DFT results

1. slab model of the tetragonal ZrO2 (101) surface (P42/nmc, free-standing, 3 cation layers), indexed with a = 3.6 Å, b = 3.6 Å, c = 5.2 Å, 4 × (O → 2 F) per 45 Å² surface cell on each side: HSE06 on r²SCAN+rVV10 geometries (remark: not checked against measurements; it may have no barrier to the lower form; only metastable; the k-mesh can miss a band edge) ionisation potential averaged over the two faces 11.21 eV, electron affinity referenced to the mean vacuum level of the two surfaces 5.17 eV, calculated band-gap energy (counting any surface states) 6.04 eV